Computed values

HSE06 run on AgZn2AlS4 (space group I-42m) finished: E_f = -0.91 eV per atom
r2SCAN run on Hf2RuGe2 (space group P4/mbm) finished: E_f = -0.73 eV per atom
MACE-MPA-0 (machine-learned potential) run on In3GaAl4Sb8 (space group Pm) finished: E_f = -0.14 eV per atom
r2SCAN+rVV10 run on WNiAl (space group Cmmm) finished: E_f = -0.13 eV per atom
r2SCAN run on BeCd3Se4 (space group P-43m) finished: E_f = -0.76 eV per atom
rev-vdW-DF2 run on Pd2AuSi4 (space group R-3m) (remark: doubtful: it includes the strain energy of another functional's geometry) finished: E_f = -0.14 eV per atom
PBEsol run on Hf3Co2Cu (space group P4/mmm) finished: E_f = -0.30 eV per atom
AM05 run on Sc2Ir (space group Fd-3m) (remark: doubtful: it includes the strain energy of another functional's geometry) finished: E_f = -0.70 eV per atom